{"compound": "Sr₂MnCu₃As₄", "space_group": "#115", "system": "P-on-As substitution (site 2 of 3), 1 of 16 replaced", "method": "r²SCAN", "remark": "not the ground state", "substitution energy [eV]": 0.0}
{"compound": "IrNiCu₂Al₄", "space_group": "#35", "system": "Pt-on-Ir substitution, 1 of 4 replaced", "method": "LDA", "remark": "doubtful: it includes the strain energy of another functional's geometry", "substitution energy [eV]": 0.2}
{"compound": "La₄GeTe₃", "space_group": "#65", "system": "S-on-Te substitution (site 2 of 2), 1 of 12 replaced", "method": "LDA", "remark": "doubtful: it includes the strain energy of another functional's geometry", "substitution energy [eV]": -1.2}
{"compound": "NbRhNi₄", "space_group": "#216", "system": "Hf-on-Nb substitution, 1 of 4 replaced", "method": "mBEEF", "remark": "doubtful: it includes the strain energy of another functional's geometry", "substitution energy [eV]": -0.9}
{"compound": "Nb₅W₄", "space_group": "#139", "system": "Hf-on-Nb substitution (8-fold site), 1 of 15 replaced", "method": "MS0", "remark": "doubtful: it includes the strain energy of another functional's geometry", "substitution energy [eV]": 0.4}
{"compound": "LiN₃", "space_group": "#166", "system": "C-on-N substitution (1-fold site), 1 of 24 replaced", "method": "r²SCAN", "substitution energy [eV]": 2.7}
{"compound": "lakargiite (CaZrO₃)", "system": "K-on-Zr substitution, 1 of 8 replaced", "method": "LDA", "remark": "doubtful: it includes the strain energy of another functional's geometry", "substitution energy [eV]": 13.8}
{"compound": "RbAlPH", "space_group": "#186", "system": "As-on-P substitution, 1 of 18 replaced", "method": "GGA-PBEsol", "substitution energy [eV]": 0.1}
{"compound": "CaIrP", "space_group": "#198", "system": "Co-on-Ir substitution, 1 of 8 replaced", "method": "r²SCAN", "substitution energy [eV]": 1.0}
{"compound": "Ba2ZnSi3", "space_group": "Fmmm", "system": "Cu substituting for Zn, 1 in 4", "method": "LDA", "remark": "doubtful: it includes the strain energy of another functional's geometry", "substitution energy [eV]": 0.0}
{"compound": "ordered In₀.₂₅Al₀.₇₅Te", "space_group": "#186", "system": "Bi-on-Te substitution (site 1 of 4), 1 of 24 replaced", "method": "rVV10", "substitution energy [eV]": 1.5}
{"compound": "Ga2AlAs2Sb", "space_group": "P3m1", "system": "Si substituting for As (site 1 of 4), 1 in 12", "method": "HSE06", "substitution energy [eV]": 1.6}
{"compound": "HfTaSe₂Te₂", "space_group": "#10", "system": "Bi-on-Hf substitution, 1 of 4 replaced", "method": "r²SCAN+D3(BJ)", "substitution energy [eV]": 3.4}
{"compound": "ordered WSe₀.₅Te₁.₅", "system": "vanadium-on-W substitution (next to 2 Se and 4 Te) in a sheet, 1 of 12 replaced", "method": "HSE06", "remark": "doubtful: it includes the strain energy of another functional's geometry", "substitution energy [eV]": -0.4}
{"compound": "Sr₂NiTaO₆", "space_group": "#87", "system": "La-on-Sr substitution, 1 of 8 replaced", "method": "HSE06", "remark": "doubtful: it includes the strain energy of another functional's geometry", "substitution energy [eV]": -3.9}
{"compound": "Ge", "space_group": "#164", "system": "substitutional Ir dopant, 1 of 36 replaced", "method": "r²SCAN", "remark": "doubtful", "substitution energy [eV]": 0.7}